Computed values

Formula & Symmetry & Case & Method & Remark & Result \\
\hline
ZrWSe₂Te₂ & P2/m, no. 10 & - & GGA-PBEsol & - & ΔHf -0.56 eV atom⁻¹ \\
Pb₃Ti₂SnO₉ & Pm, no. 6 & +2% biaxial strain in the (001) plane, other dimensions held & PBE+U & doubtful & electron effective mass m* 1.00 m_0 \\